Calculated properties

formula, symmetry, experimental value, theory, remark, formation enthalpy [eV per atom]
TaMoNb4W6, I4/mmm, -, PET-MAD-S 1.6 (machine-learned potential), -, 0.0
BaScAu2Ga2, P-3m1, -, r²SCAN, -, -0.8
SrPtGa, P63/mmc, -, MS2, -, -0.7
BaSrCa2O4, Cmmm, -, HSE, -, -2.7
In3Ga3AlAs7, R3m, -, MACE-MPA-0 (machine-learned potential), -, -0.3
ScPt2In, P63/mmc, -, LDA, doubtful: it includes the strain energy of another functional's geometry, -0.9
Ti2InN, P63/mmc, -, r²SCAN, -, -1.2
MgPo, F-43m, -, HSE, -, -0.8
Al4BNAs4, R3m, -, HSE, -, -0.3
Mg3HfZr2Ni6, Immm, -, GGA-PBEsol, -, -0.3
Si3GeN4O2, P1, -, r2SCAN+D3(BJ)-ATM, -, -1.5
TaTiW6, P4/mmm, -, HSE, doubtful: it includes the strain energy of another functional's geometry, -0.1
Hf3ZrN, Pm-3m, -, r²SCAN, -, -0.8
Li2MgSiSe4, I-4, -, r²SCAN, -, -1.1
LaGe, Pnma, -, r²SCAN, -, -0.9
InAl2GaSb4, I-4, -, rSCAN, doubtful: it includes the strain energy of another functional's geometry, -0.3
BaZnBO3F, P-6, -, MS1, -, -2.6
CdGaAsS, R3m, -, MACE-MPA-0 (machine-learned potential), -, -0.5
Cs3AuI2, I4/mmm, -, HSE, -, -1.3
Mg3VO4, P2/c, -, r2SCAN+rVV10, -, -2.8
Li2BaCdSb2, C2/m, -, SCAN, doubtful: it includes the strain energy of another functional's geometry, -0.7
VIr3, P63/mmc, -, mBEEF, -, -0.6
CaCN2, R-3m, formation enthalpy = -352 kJ/mol (298 K), RPA@r2SCAN, -, -0.9
AgLaPtAu, R3m, -, revTPSS, -, -0.5